Computed values

compound & space group & case & theory & remark & result \\
\hline
Zr2SeS3 & C2/m & S vacancy, site 4i at 0.37 0 0.05 & r2SCAN+rVV10 with HSE06 band edges & further charges may be stable & E(2+/+) - E_VBM 1.29 eV; E_CBM - E(2+/+) 0.05 eV; E(+/0) - E_VBM 1.33 eV; E_CBM - E(+/0) 0.01 eV \\
Ag3Ge3P6Sn2(110) & I-43m & terminated by Ag2Sn2P2 over 2 Ag, from the bulk band edges & HSE06 hybrid DFT & - & IP 4.77 eV \\